First-principles data

crystal  space group  method  result
LuThPt2  Amm2  DFT-r2SCAN  distance between the nearest lutetium and platinum atoms 2.89 Å; distance between the nearest thorium and platinum atoms 2.89 Å
Pd3Cu4Au4  #71  DFT-r2SCAN  distance between the nearest copper and gold atoms 2.61 Å; distance between the nearest palladium and copper atoms 2.67 Å; distance between the nearest palladium and gold atoms 2.73 Å
Ni4PdN  C2/c  DFT-r2SCAN  distance between the nearest nickel and nitrogen atoms 1.84 Å; distance between the nearest nickel and palladium atoms 2.54 Å
SrCr2SnO6  R3  r²SCAN+U  distance between the nearest chromium and oxygen atoms 1.95 Å; distance between the nearest tin and oxygen atoms 2.08 Å; distance between the nearest strontium and oxygen atoms 2.37 Å